Calculated properties

## CuN3 (I41/amd)
r2SCAN+rVV10 results
effective mass of electrons: 0.45 mₑ

## TiIBr (#31)
r2SCAN+U+rVV10 results
effective mass of electrons: 5.70 mₑ

## YN (#194)
r²SCAN results
effective mass of electrons: 0.38 mₑ

## Cs2MoBr2Cl4 (#139)
r2SCAN+U+rVV10 results
effective mass of electrons: 3.50 mₑ

## Mn2ScS4 (#76)
r²SCAN results
effective mass of electrons: 15.00 mₑ

## KCaYBr6 (#163)
r2SCAN+rVV10 results
effective mass of electrons: 5.00 mₑ

## KSrY(BO3)2 (#11)
r²SCAN results
effective mass of electrons: 0.55 mₑ

## PbPdIrO6 (#163)
r²SCAN results
effective mass of electrons: 15.00 mₑ

## Rb2NaFeO3 (#67)
r2SCAN+U results
effective mass of electrons: 1.10 mₑ

## YbI2 (#164)
r2SCAN+rVV10 results
effective mass of electrons: 0.55 mₑ

## alpha-Ca3Al2N4
r²SCAN results
effective mass of electrons: 0.43 mₑ

## Au2F5 (#15)
r²SCAN results
effective mass of electrons: 1.00 mₑ

## MnGaIrO6 (#15)
r2SCAN+U results
effective mass of electrons: 1.10 mₑ

## SrCr2PaO8 (#119)
r2SCAN+U results
effective mass of electrons: 2.80 mₑ

## C15H12AuNO2 (#2)
r2SCAN+rVV10 results
effective mass of electrons: 1.70 mₑ

## Ca7IrN6 (Ibam)
r²SCAN results
effective mass of electrons: 4.40 mₑ